According to SevenNet-l3i5 (machine-learned potential), barium metaniobate (space group C2/m) has a polycrystalline shear modulus in the Voigt-Reuss-Hill approximation of 37.16 GPa, a VRH Young's modulus of 96.75 GPa, an isotropic Poisson ratio (VRH) of 0.302, a longitudinal wave velocity of the polycrystalline aggregate of 5.259 km/s, a polycrystalline transverse sound velocity of 2.803 km/s and a Debye temperature from elastic constants of 367.3 K.
According to PET-OMAD-S (machine-learned potential), TaHf2C2 (space group R-3m) has a polycrystalline shear modulus in the Voigt-Reuss-Hill approximation of 122.5 GPa, a VRH Young's modulus of 303.0 GPa, an elastic constant C11 of 368.4 GPa, an elastic constant C12 of 92.22 GPa, an elastic constant C13 of 110.5 GPa and an elastic constant C33 of 362.9 GPa.